Computed values

| formula | space group | system | functional | result |
|---|---|---|---|---|
| tetragonal WBaO₄ | - | Oᵢ⁰ defect, 24-atom cell, from the pure elements | PBEsol | defect formation energy 1.03 eV |
| triclinic Mo₄AsP₇ | P1 | - | r2SCAN | V/N 15.0 Å^3/atom |
| monoclinic CSiO₄ | P2₁ | V_O⁰ defect (site 2 of 4), 24-atom cell | HSE06@PBE | theoretical largest spacing between adjacent energy levels near the Fermi level 7.508 eV; theoretical ε(lowest unoccupied) − ε(highest occupied) 7.508 eV |
| rhombohedral ZrLa₂CaO₆ | R3 | Ce_La defect (site 2 of 2), 1 in 6 | PBEsol | lattice parameter a 5.893 Å; lattice constant c 14.68 Å; mean dopant-site bond length (CN = 6) 2.403 Å; lattice volume change on a per-atom basis -0.218 % |